## the reaction MoCl5* → MoCl4* + Cl* on Mo(110) precovered with 5.3 H per nm², 1.12 nm² cell
rev-vdW-DF2 results
remark: further bonds break past the saddle
TS Mo···Cl distance (bond cleavage): 2.94 Å
magnitude of the TS imaginary frequency with the slab atoms held fixed: 39 1/cm
net atomic Bader charges summed over the adsorbate in the transition state: -1.79 e
ZPE correction to the forward barrier: 0.00 eV

## the reaction MoOCl4* + SiCl3* → MoOCl3* + SiCl4* on Si-terminated Mo3Si(110)
rev-vdW-DF2 results
TS Mo···Cl distance (bond cleavage): 3.02 Å
length of the forming Cl-Si bond in the transition state: 3.04 Å
magnitude of the TS imaginary frequency with the slab atoms held fixed: 50 1/cm
net atomic Bader charges summed over the adsorbate in the transition state: -2.79 e
ZPE correction to the forward barrier: -0.01 eV

## the reaction MoO2Cl2* + Si* → MoO2Cl* + SiCl* on Si-terminated tetragonal MoSi2(112) precovered with 16.9 Si per nm², 1.24 nm² cell
rev-vdW-DF2 results
remark: the layer has a lower arrangement that the search missed; the surface itself rearranges; the layer rearranges into a lower form than its reference; the barrier may be too low, as DFT didn't follow the whole path; DFT didn't follow the whole path
TS Mo···Cl distance (bond cleavage): 2.40 Å
length of the forming Cl-Si bond in the transition state: 3.62 Å
magnitude of the TS imaginary frequency with the slab atoms held fixed: 47 1/cm
net atomic Bader charges summed over the adsorbate in the transition state: -2.81 e
ZPE correction to the forward barrier: -0.01 eV

## formation of MoO(OH)* and Cl* from MoO(OH)Cl* on the Mo/N-terminated β-Mo2N(001) slab
rev-vdW-DF2 results
TS Mo···Cl distance (bond cleavage): 3.25 Å
magnitude of the TS imaginary frequency with the slab atoms held fixed: 50 1/cm
net atomic Bader charges summed over the adsorbate in the transition state: -1.18 e
ZPE correction to the forward barrier: -0.01 eV